First-principles data

B3LYP-D4/C-PCM run on third transition state in the aqueous cleavage of the Si-O bond of Si(OH)F2-OSiH3 (a cluster model of SiO2) by acid hydrolysis with H3O⁺, 1 further explicit water, etchant at 1 mol/L, associative path; at this point: Si-O breaks and H transfer finished: Si–O(leaving group) distance = 2.023 Å, modulus of the imaginary frequency ω_i = 125 cm-1